First-principles data

compound, system, theory, remark, "IP (bulk VBM, average of both sides) [eV]"
"freestanding HfO2 membrane with (010) faces and 6 cation layers, derived from the antipolar orthorhombic Pbca polymorph", "hkl for a 10.0 × 5.2 × 5.0 Å cell, adsorbate-free, in-plane cell optimized, areas quoted as cleaved", one-shot HSE06 on r2SCAN+rVV10 orbitals and geometries, this method missed its lab check; the k-mesh can miss a band edge, 10.07
free-standing (100) slab of polar orthorhombic (Pca21) ZrO2 with 6 cation layers, "bare 1×2 slab, polar axis along c", one-shot HSE06 on r2SCAN+rVV10 orbitals and geometries, this method missed its lab check; the k-mesh can miss a band edge, 8.53